subsurface interstitial O under the Ir(111) surface (the most weakly bound atom of an adsorbed layer of 10.3 O atoms/nm² (6 per cell), with the others left on the surface, most stable site 2.15 to 4.3 Å deep) was studied in rev-vdW-DF2, where its maximal host-lattice displacement u_max produced jointly by all O atoms in the cell equals 0.48 Å and its host-lattice strain energy per cell due to all O atoms equals 2.79 eV.

Within ωB97M-V//ωB97X-D3(BJ), the gas-phase fragmentation of Sc(SH) into atomic scandium and SH (remark: not checked against measurements; a ground state's spin is unsure; spin-contaminated) is found to have a bond cleavage energy at 0 K of 3.20 eV.

An O atom (bonded to 1 In, 2 Ga and 1 Zn; 2.68 Å from the defect) at an O vacancy holding two H (charge +2; as one H on metal and a hydroxyl; the missing O was bonded to 2 In and 2 Zn; nearest metals Zn at 1.7 Å, Zn at 1.9 Å, In at 2.9 Å, In at 3.4 Å and Ga at 3.5 Å) in amorphous InGaZnO4 generated with a cooling rate of 270 K/ps was studied in r²SCAN (remark: such values missed their lab check; a learned potential made the glass; includes a lasting rearrangement of the glass), where its nuclear quadrupole coupling constant C_Q of ¹⁷O equals 2.86 MHz and its EFG tensor asymmetry equals 0.44.

Within HSE, HfO2 in the tetragonal P42/nmc structure with Cr replacing 12.5% of the cations, charge-balanced by vacancies on 3.12% of the O sites (fully relaxed Hf28Cr4O62 supercell, one special quasi-random structure) (remark: not checked against measurements; the tetragonal cell is distorted, and is tetragonal only on average) is found to have a pseudocubic short-axis length of 5.040 Å, a pseudocubic lattice parameter b_pc, with a_pc ≤ b_pc ≤ c_pc of 5.079 Å and a max(a_pc, b_pc, c_pc) of 5.127 Å.

Within ωB97M-V//ωB97X-D3(BJ), F atom loss from gas-phase ZrF4(AsH3)⁻ to give ZrF3(AsH3)⁻ (remark: not checked against measurements) is found to have a reaction energy for dissociation at 0 K of 6.38 eV.

An O atom (bonded to 3 Ga; 3.27 Å from the defect) at an O vacancy (charge +2; the missing O was bonded to 4 Ga; nearest metals Ga at 2.1 Å, Ga at 2.2 Å, Ga at 2.3 Å, Ga at 2.4 Å and Ga at 3.3 Å) in amorphous Ga2O3 was studied in HSE06 on r2SCAN geometries (remark: such values missed their lab check; a learned potential made the glass), where its nuclear quadrupole coupling constant C_Q of ¹⁷O equals 5.23 MHz.

The mean spectrum of 8 random O atoms in amorphous mixed oxide of indium, gallium and zinc in the atomic proportions 2:1:2 (quenched, defect-free, sample ID 1, 1 eV broadening applied, energy calibrant: measured ZnO peak) was studied in r2SCAN with half a core hole (remark: not checked against measurements; a learned potential made the glass), where its σ_peak (O K-edge absorption, 1st of 2 peaks) equals 0.94 Mb and its O K-edge XAS peak cross-section (peak 2 of 2) equals 1.00 Mb.

A freestanding 1.17-nm-thick (010)-oriented thin film of NiSi (space group Pnma) (7-atomic-layer slab, ordered F adsorption on the top side at a coverage of 3.5 × 10¹⁴ atoms/cm², conduction along [001] at 300 K) was studied in RPBE on rescaled r2SCAN geometries (remark: not checked against measurements), where its ballistic conductance per unit width at E − E_F = -0.2 eV equals 5.78 G₀/nm, its ballistic conductance per unit width at E − E_F = -0.1 eV equals 5.98 G₀/nm, its ballistic conductance per unit width at E − E_F = +0.1 eV equals 6.14 G₀/nm and its ballistic conductance per unit width at E − E_F = +0.2 eV equals 5.28 G₀/nm.